Simulation summary

| Crystal | Space group | System | Method | Theoretical minimum vertical band gap [eV] |
|---|---|---|---|---|
| cubic RhAsTe | P2$_{1}$3 | (001) surface plane, 15.4 Å film | HSE06 | 0.767 |